First-principles data

Hf2NS [Pmm2, No. 25]
functional: vdW-DF2
density of states within about 0.2 eV of the Fermi level: 0.509 states/eV per atom
mean Fermi velocity: 3.288 10⁵ m/s

Al2CuCo [Cmme, No. 67], +3% biaxial strain in the (001) plane
functional: LDA (VWN)
density of states within about 0.2 eV of the Fermi level: 0.139 states/eV per atom